Calculated properties

magnesium-doped Hf0.5Zr0.5O2 in the polar Pca2_1 phase, Mg on 3.12% of cation sites with compensating V_O on 1.56% of O sites, (001) film at +3% biaxial strain, one quasi-random Zr16Hf15MgO63 cell, single domain, axis 1 the long one and 3 along the polarization as counted from fluorite / DFT-PBEsol (remark: not checked against measurements) / effective piezoelectric coefficient d33,f of a clamped film along the film normal: -7.47 pm/V